AgI in P6₃/mmc, #194 was studied in r²SCAN+rVV10, where its density equals 6.89 g/cm³, its ΔE vs. competing phases equals 23 meV per atom and its cohesive energy of the solid equals 2.56 eV/atom. Experimentally, AgI (phase not stated) has a cohesive energy of 109 kcal/mol (four-coordinate structure). Experimentally, AgI (β, wurtzite, P63mc) has a density of 5.67 g/cm³. Within Boltzmann equation in PET-MAD, on a structure that the potential relaxed and DFT didn't, ZrSnO4 in Cmmm (temperature: 300, grain: 20) is found to have an off-diagonal share of the lattice thermal conductivity at 300 K in an MLIP-based BTE calculation of 1 %, a proportion of heat-carrying phonon scattering due to 4-phonon interactions at 300 K (Peierls-Boltzmann equation, machine-learning force field) of 4 %, a cutoff MFP giving half of the total lattice thermal conductivity at 300 K by the BTE with a machine-learned force field of 54.4 nm and a κl,avg (grain size 20 nm, 300 K, MLIP-BTE) of 9.68 W/(m K).